According to PBE, NaLiNb2O6 (R3) has a volume of 11.8 Å³ per atom.
At the PBEsol level, Sn2Si3Ge5 (Imm2) (remark: doubtful: it includes the strain energy of another functional's geometry) shows a formation energy of 0.06 eV per atom.
At the PBE level, the (11-20) surface of Hg4ZnSe5 (R3m) (8.7 Å film) shows an electron affinity of 4.71 eV.
According to PBE, a (110)-oriented film of CoAl (~8 Å thick, outermost Al replaced by Pt) has a work function of 4.88 eV.
According to LDA, NiPdGe2 (Pmn2_1) has a density of states within about 0.2 eV of the Fermi level of 0.284 states/eV per atom.
At the LDA level, the (001) surface of HfTiSi4 (C2/m) (6.4 Å film) shows a work function of 4.78 eV.
At the PBEsol level, MgZnGe2O6 (R3) shows a bulk modulus of 177 GPa.
At the r2SCAN+D3(BJ) level, tungstenite (WS2) (P6_3/mmc) shows a calculated widest gap near the Fermi level of 1.125 eV and a calculated gap between filled and empty levels of 1.125 eV. Experiment gives it a band gap of 1.4 eV (bulk, indirect).
According to PBE, the (010) surface plane of Li2PdO2 (Immm) (film thickness 7.6 Å) has a calculated band gap of 0.94 eV.
According to revTPSS, a magnesium-on-scandium substitution (Mg(Sc)) in Sc2InAl2N5 (R-3m) (with 25% magnesium) (remark: doubtful) has a net spin moment of the cell of 0.005 μB and a largest spin moment on one atom of 0.085 μB.
According to PBEsol, a niobium-on-tungsten substitution (Nb(W)) in tetragonal WO3 (P4/ncc) (1 of 8 replaced) has a calculated gap between filled and empty levels of 0.000 eV.
At the PBEsol level, neutral hydrogen at an interstitial site (H(i)) in MgHfB4 (Pmmm) (24-atom simulation cell) shows a density of states within about 0.4 eV of the Fermi level of 0.187 states/eV per atom.
According to PBEsol, the (0001) surface plane of HfZr3 (P6_3/mmc) (film thickness 5.1 Å) has a density of states within about 0.2 eV of the Fermi level of 1.626 states/eV per atom.
At the PBE level, a hafnium-on-titanium substitution (Hf(Ti)) (next to 3 S and 3 Se) in Ti3SeS2 (Cm) (1 of 18 replaced) shows a density of states within about 0.4 eV of the Fermi level of 0.325 states/eV per atom.
According to r2SCAN+rVV10, Ga substituting for Zn (site 2 of 2) in CdZn2O3 (P21) (1 in 8) has a calculated widest gap near the Fermi level of 0.489 eV and a calculated gap between filled and empty levels of 0.000 eV.
At the LDA level, AlGaN2 (R-3m) shows a calculated widest gap near the Fermi level of 2.111 eV and a calculated gap between filled and empty levels of 2.111 eV.